gaseous CuCp(py), name: (cyclopentadienyl)(pyridine)copper by binary-encounter-Bethe (BEB) theory on Hartree-Fock orbitals with an ωB97M-V threshold (remark: not checked against measurements; its ionization threshold is unsure; Hartree-Fock's electronic state may differ from DFT's) → total cross section for ionization by electron impact at 50 eV 23.9 Å², total cross section for ionization by electron impact at 70 eV 25.7 Å², total cross section for ionization by electron impact at 100 eV 25.6 Å², total cross section for ionization by electron impact at 200 eV 21.3 Å², total cross section for ionization by electron impact at 500 eV 13.1 Å², total cross section for ionization by electron impact at 1000 eV 8.18 Å²
wurtzite CdS in P63mc, Ag on Cd's site, in the growth that favours it most, with chemical potentials relative to the elements of -0.12 eV for Ag and -1.49 eV for Cd by r2SCAN+rVV10 with HSE06 band edges + a polaron self-interaction correction (remark: not checked against measurements) → E_form at the VBM (q = 0) 0.94 eV
clean (100) surface of TiN, reaction Hf(OiPr)4 → Hf(OiPr)3* + OiPr* (Hf(OiPr)4 = tetraisopropoxohafnium), supercell area of 1.78 nm² by optB88-vdW//r2SCAN+rVV10 (remark: r2SCAN+rVV10 missed its lab check on barriers) → activation barrier relative to the adsorbed state 1.89 eV, transition-state energy relative to the separated reactants -1.96 eV
alpha-Al2O3 in #167, K(i) center by DFT-HSE06 → dNN(K–O) at q = +1 2.17 Å, dNN(K–O) at q = 0 2.22 Å